H/Si(110) surface, H-covered everywhere but the reaction site, reaction GeCl4(g) → GeCl3* + Cl* (dissociative adsorption) at two bonded surface atoms (bare Si and bare Si), 1.25 nm² cell / transition-state theory on r²SCAN+rVV10 (remark: this method missed its lab check on barriers) / log k (base 10, s⁻¹) referenced to the adsorbed state, T = 800 °C: 11.8 / log k (base 10, s⁻¹) referenced to the adsorbed state, T = 1000 °C: 11.9
silanol-terminated alpha-cristobalite SiO2 (101) surface, 4.9 OH nm⁻², all single silanols, etch step (*O)2SiF2 + HF(g) + H2O(g) → (*O)SiF3 + *OH + H2O(g) (HF breaking the Si-O back bond, with H2O as the proton's relay; once the site has reacted with 1 HF), 1.63 nm² cell / transition-state theory on ωB97M-V//r²SCAN+rVV10 (remark: r2SCAN+rVV10 missed its lab check on barriers; the products lie above the transition state; the saddle may be that of another motion) / common logarithm of the elementary-step rate constant in s⁻¹ at 25 °C, referenced to the adsorbed state: -0.5 / common logarithm of the elementary-step rate constant in s⁻¹ at 250 °C, referenced to the adsorbed state: 5.2 / common logarithm of the elementary-step rate constant in s⁻¹ at 600 °C, referenced to the adsorbed state: 8.2
H/Si(001)-(2×1), H-covered everywhere but the reaction site, reaction AsH2C(CH3)3(g) → AsHC(CH3)3* + H* (dissociative adsorption; AsHC(CH3)3 goes to the Si atom and H to the Ge atom) at the two atoms of one dimer (bare Si and bare Ge), 2.36 nm² cell / transition-state theory on RPBE//r²SCAN+rVV10 (remark: r2SCAN+rVV10 missed its lab check on barriers) / log k (base 10, s⁻¹) referenced to the adsorbed state, T = 400 °C: 9.2 / log k (base 10, s⁻¹) referenced to the adsorbed state, T = 600 °C: 10.1 / log k (base 10, s⁻¹) referenced to the adsorbed state, T = 800 °C: 10.6 / log k (base 10, s⁻¹) referenced to the adsorbed state, T = 1000 °C: 11.0